RuN3O3I (P63mc, No. 186) by LAK (remark: doubtful: it includes the strain energy of another functional's geometry) → formation energy -0.1 eV/atom